La3AuS6 (space group P-1)
functional: DFT-PBEsol
softest optical mode frequency at q = 0 (negative if unstable): 35.89 cm-1

MgYPt2Si2 (space group P-3m1)
functional: MACE-MPA-0 (machine-learned potential)
softest optical mode frequency at q = 0 (negative if unstable): 56.73 cm-1

Ti4InSiC2 (space group P-6m2)
functional: SevenNet-0 (machine-learned potential)
softest optical mode frequency at q = 0 (negative if unstable): 70.87 cm-1

LaAg3Al (space group I4mm)
functional: DFT-PBEsol
softest optical mode frequency at q = 0 (negative if unstable): 77.20 cm-1